Relaxed structures from a DFT study of these cases:
- the reaction Mn(HCOO)* + Cl* + HCOOH(g) → Mn(HCOO)2* + HCl(g) at a top Mn atom (originally bonded to 5 Cl) on MnCl2(10-14)
- the reaction Mn(HCOO)2* → Mn vacancy + Mn(HCOO)2(g) at a top Mn atom (originally bonded to 5 Cl) on MnCl2(10-14)
- the reaction Mn* + 2 Cl* → Mn vacancy + MnCl2(g) at a top Mn atom (originally bonded to 5 Cl) on MnCl2(10-14)
- the reaction Mn* + 2 Cl* + 2 HCOOH(g) → Mn vacancy + Mn(HCOO)2(g) + 2 HCl(g) at a top Mn atom (originally bonded to 5 Cl) on MnCl2(10-14)
- the etch reaction MnCl2(s) + 2 HCOOH(g) → Mn(HCOO)2(g) + 2 HCl(g) of bulk MnCl2 (R-3m)
- a top Mn atom (originally bonded to 5 Cl) carrying 1 HCOO (the surface has 1 Cl fewer) on MnCl2(10-14)
- a top Mn atom (originally bonded to 5 Cl) carrying 2 HCOO (the surface has 2 Cl fewer) on MnCl2(10-14)

They can include metastable forms and reference structures, such as a clean host or a free molecule. Learned potentials proposed many of the starting structures, and made any amorphous part.

A slab (2 C, 46 Cl, 2 H, 24 Mn and 4 O atoms, net moment 120 μB), relaxed in r2SCAN+rVV10 with the first 18 atoms held:
78
Lattice="13.1473 0 0 5.2802 12.0403 0 0 0 27.5" pbc="T T F"
Cl 13.055 0.14 6
Cl 2.979 2.147 6
Cl 6.051 4.154 6
Cl 9.121 6.161 6
Cl 12.193 8.168 6
Cl 15.264 10.174 6
Cl 8.175 0.903 6.336
Cl 11.246 2.909 6.336
Cl 14.317 4.916 6.336
Cl 4.241 6.923 6.336
Cl 7.312 8.93 6.336
Cl 10.383 10.937 6.336
Mn 10.707 0.38 6.488
Mn 13.779 2.386 6.488
Mn 3.703 4.393 6.488
Mn 6.774 6.4 6.488
Mn 9.845 8.407 6.488
Mn 12.916 10.414 6.488
Mn 8.016 1.146 8.827
Mn 11.108 3.131 8.83
Mn 14.183 5.122 8.829
Mn 4.099 7.145 8.827
Mn 7.148 9.176 8.847
Mn 10.213 11.189 8.847
Cl 10.528 0.657 8.921
Cl 5.534 1.589 8.914
Cl 13.614 2.643 8.931
Cl 8.633 3.588 8.87
Cl 3.535 4.651 8.926
Cl 11.706 5.574 8.87
Cl 6.601 6.684 8.923
Cl 14.763 7.566 8.852
Cl 9.649 8.706 8.931
Cl 4.678 9.596 8.884
Cl 12.71 10.704 8.922
Cl 7.74 11.623 8.939
Cl 15.216 10.141 11.235
Cl 9.159 6.177 11.343
Cl 12.2 8.155 11.33
Cl 13.016 0.108 11.445
Cl 7.99 1.244 11.375
Cl 11.052 3.234 11.391
Mn 8.58 3.685 11.429
Cl 6.101 4.203 11.354
Cl 14.12 5.223 11.392
Mn 11.651 5.67 11.426
Cl 4.021 7.222 11.379
Mn 14.7 7.659 11.405
Cl 7.046 9.25 11.431
Cl 10.153 11.287 11.437
Mn 5.501 1.701 11.479
Mn 4.571 9.687 11.457
Mn 7.669 11.724 11.511
Cl 3.021 2.166 11.58
O 17.195 9.748 13.538
Mn 15.055 10.427 13.641
O 7.341 11.838 13.565
Mn 5.987 4.46 13.799
Mn 9.025 6.428 13.778
Mn 12.057 8.429 13.766
Mn 12.975 0.455 13.888
Cl 5.607 1.992 13.939
Cl 8.518 3.95 13.942
Cl 11.534 5.917 13.936
Cl 14.556 7.907 13.916
Mn 2.961 2.508 14.067
Cl 12.731 10.689 14.214
Cl 10.568 0.543 14.262
Cl 6.684 6.727 14.298
Cl 9.713 8.68 14.306
Cl 13.696 2.66 14.355
Cl 3.68 4.755 14.44
C 4.747 9.751 14.622
C 8.004 11.807 14.669
O 5.299 10.762 15.077
H 8.189 10.827 15.122
O 3.132 0.789 15.238
H 4.833 8.8 15.163

A slab (2 C, 46 Cl, 2 H, 24 Mn and 4 O atoms, net moment 120 μB), relaxed in r2SCAN+rVV10 with the first 18 atoms held:
78
Lattice="13.1473 0 0 5.2802 12.0403 0 0 0 27.5" pbc="T T F"
Cl 13.055 0.14 6
Cl 2.979 2.147 6
Cl 6.051 4.154 6
Cl 9.121 6.161 6
Cl 12.193 8.168 6
Cl 15.264 10.174 6
Cl 8.175 0.903 6.336
Cl 11.246 2.909 6.336
Cl 14.317 4.916 6.336
Cl 4.241 6.923 6.336
Cl 7.312 8.93 6.336
Cl 10.383 10.937 6.336
Mn 10.707 0.38 6.488
Mn 13.779 2.386 6.488
Mn 3.703 4.393 6.488
Mn 6.774 6.4 6.488
Mn 9.845 8.407 6.488
Mn 12.916 10.414 6.488
Mn 8.015 1.148 8.827
Mn 11.109 3.131 8.83
Mn 14.182 5.121 8.83
Mn 4.095 7.144 8.828
Mn 7.15 9.178 8.846
Mn 10.212 11.189 8.848
Cl 10.528 0.659 8.92
Cl 5.533 1.588 8.918
Cl 13.614 2.643 8.931
Cl 8.634 3.588 8.869
Cl 3.533 4.649 8.927
Cl 11.706 5.574 8.87
Cl 6.6 6.686 8.922
Cl 14.761 7.565 8.852
Cl 9.65 8.706 8.93
Cl 4.678 9.594 8.883
Cl 12.709 10.705 8.922
Cl 7.74 11.626 8.938
Cl 15.216 10.14 11.235
Cl 9.16 6.178 11.341
Cl 12.199 8.153 11.328
Cl 13.013 0.108 11.44
Cl 7.993 1.245 11.376
Cl 11.055 3.233 11.392
Mn 8.583 3.684 11.427
Cl 6.104 4.204 11.354
Cl 14.119 5.223 11.394
Mn 11.65 5.668 11.426
Cl 4.021 7.221 11.379
Mn 14.7 7.658 11.405
Cl 7.046 9.251 11.427
Cl 10.151 11.288 11.439
Mn 5.505 1.701 11.486
Mn 4.57 9.688 11.457
Mn 7.666 11.727 11.507
Cl 3.022 2.164 11.588
O 17.197 9.75 13.538
Mn 15.053 10.428 13.641
O 7.329 11.819 13.563
Mn 5.983 4.467 13.796
Mn 9.023 6.432 13.777
Mn 12.052 8.438 13.762
Mn 12.976 0.444 13.887
Cl 5.612 2 13.946
Cl 8.519 3.957 13.939
Cl 11.533 5.923 13.934
Cl 14.555 7.912 13.915
Mn 2.968 2.506 14.072
Cl 12.728 10.695 14.212
Cl 10.569 0.543 14.259
Cl 6.68 6.731 14.294
Cl 9.708 8.687 14.298
Cl 13.7 2.65 14.356
Cl 3.674 4.759 14.435
C 4.74 9.75 14.628
C 7.994 11.794 14.665
O 5.292 10.758 15.087
H 8.165 10.817 15.13
O 3.139 0.776 15.221
H 4.815 8.798 15.17

A slab (2 C, 46 Cl, 2 H, 24 Mn and 4 O atoms, net moment 120 μB), relaxed in r2SCAN+rVV10 with the first 18 atoms held:
78
Lattice="13.1473 0 0 5.2802 12.0403 0 0 0 27.5" pbc="T T F"
Cl 13.055 0.14 6
Cl 2.979 2.147 6
Cl 6.051 4.154 6
Cl 9.121 6.161 6
Cl 12.193 8.168 6
Cl 15.264 10.174 6
Cl 8.175 0.903 6.336
Cl 11.246 2.909 6.336
Cl 14.317 4.916 6.336
Cl 4.241 6.923 6.336
Cl 7.312 8.93 6.336
Cl 10.383 10.937 6.336
Mn 10.707 0.38 6.488
Mn 13.779 2.386 6.488
Mn 3.703 4.393 6.488
Mn 6.774 6.4 6.488
Mn 9.845 8.407 6.488
Mn 12.916 10.414 6.488
Mn 8.02 1.147 8.837
Mn 11.095 3.139 8.829
Mn 14.172 5.14 8.825
Mn 4.085 7.168 8.833
Mn 7.144 9.151 8.842
Mn 10.236 11.186 8.82
Cl 10.536 0.662 8.93
Cl 5.545 1.596 8.908
Cl 13.601 2.652 8.932
Cl 8.617 3.591 8.885
Cl 3.523 4.667 8.927
Cl 11.692 5.584 8.884
Cl 6.582 6.666 8.92
Cl 14.753 7.593 8.864
Cl 9.655 8.686 8.922
Cl 4.674 9.621 8.919
Cl 12.75 10.701 8.911
Cl 7.75 11.589 8.963
Cl 15.24 10.182 11.312
Cl 10.299 11.247 11.339
Cl 7.976 1.246 11.408
Cl 11.03 3.232 11.389
Mn 8.56 3.681 11.443
Cl 6.058 4.162 11.395
Cl 14.122 5.249 11.379
Mn 11.641 5.671 11.44
Cl 9.134 6.168 11.4
Cl 4.006 7.238 11.389
Mn 14.693 7.69 11.42
Cl 12.19 8.163 11.376
Cl 7.036 9.149 11.404
Mn 5.487 1.663 11.499
Cl 2.975 2.064 11.511
Mn 4.584 9.703 11.5
Mn 7.779 11.577 11.525
Cl 13.174 0.091 11.699
O 8.183 11.173 13.502
O 17.237 9.731 13.598
Mn 15.12 10.415 13.737
Mn 5.933 4.41 13.834
Mn 9.024 6.397 13.849
Mn 12.051 8.43 13.821
Mn 2.692 2.692 13.887
Cl 11.524 5.89 13.931
Cl 14.556 7.902 13.941
Cl 5.345 1.952 13.993
Cl 8.454 3.888 13.963
Mn 13.037 0.708 14.118
Cl 13.449 3.046 14.125
Cl 12.77 10.69 14.251
Cl 3.61 4.821 14.393
Cl 6.671 6.665 14.35
Cl 10.628 0.512 14.483
Cl 9.762 8.585 14.554
C 4.924 9.808 14.574
C 8.085 11.791 14.568
O 2.164 0.853 14.704
O 5.496 10.848 14.933
H 5.134 8.878 15.119
H 8.56 11.368 15.462

A molecule (2 C, 2 H, 1 Mn and 4 O atoms, net moment 5 μB), relaxed in r2SCAN+rVV10:
9
pbc="F F F"
Mn 0 -0.006 0.01
O 0.976 1.809 0.365
C 0.067 2.074 1.203
O -0.874 1.258 1.423
H 0.096 3.025 1.749
O -0.65 -1.054 -1.678
C -0.067 -2.072 -1.206
O 0.55 -2.017 -0.104
H -0.097 -3.018 -1.762
